Computed values

compound & symmetry & functional & mixing enthalpy with respect to Pmn21 Cd₄OS₃ and Pmn21 Cd₄OSe₃ [meV atom⁻¹] \\
\hline
Cd4OSe2S & Pc & BEEF-vdW & 0.344 \\